DFT (r2SCAN) predicts that Mg3Ru5P4 (space group Pm, no. 6) has a PDOS(EF) of ruthenium 4d orbitals per eV per atom of Ru of 0.74 and a PDOS(EF) of phosphorus 3p orbitals per eV per atom of P of 0.23.